First-principles data

r²SCAN+rVV10 predicts that BrO<sub>2</sub>U (No. 63) (remark: without LO-TO splitting) has a highest-frequency Γ mode without LO–TO splitting of 599 cm⁻¹. r²SCAN predicts that chalcopyrite GaInP<sub>2</sub> has a mean phonon frequency ⟨ω⟩ for In atoms of 124 cm⁻¹, a mean phonon frequency ⟨ω⟩ for Ga atoms of 175 cm⁻¹ and a mean phonon frequency ⟨ω⟩ for P atoms of 305 cm⁻¹.